DFT results

[PET-OMat-S (machine-learned potential)] C₃Ti₄ in #160: cell volume per atom = 11.7 A^3/atom
[DFT (PBEsol)] LaTiAu2Ga in I-4m2: formation energy per atom = -0.58 eV/atom
[HSEsol] Hg₂La₃ in #139 (remark: without LO-TO splitting): top zone-centre optical mode = 87 cm⁻¹
[hybrid DFT (HSE06)] La3SnN in Pm-3m: calculated band gap = 0.00 eV
[r2SCAN+D3(BJ)] HfW3Se7Te in P3m1: lattice parameter along the a axis = 3.415 angstrom, c-axis lattice parameter = 26.27 angstrom, theoretical density = 8.829 g cm⁻³, average nearest-neighbour interatomic distance = 2.581 angstrom
[DFT (r2SCAN)] AlAsO₆Sr₂ in #225, ε_[111] = +1%, uniaxial: cell volume per atom = 10.8 A^3/atom
[DFT (r2SCAN)] Sc4HfTiIr6 in C2/m: cell volume per atom = 16.5 A^3/atom
[DFT (r2SCAN)] BaGePRu₂ in #107: theoretical density = 7.158 g cm⁻³, average nearest-neighbour interatomic distance = 2.562 angstrom, lattice parameter along the a axis = 4.177 angstrom, c-axis lattice parameter = 11.79 angstrom, mean distance d_avg of the 22 nearest atoms from the Ba site = 3.707 angstrom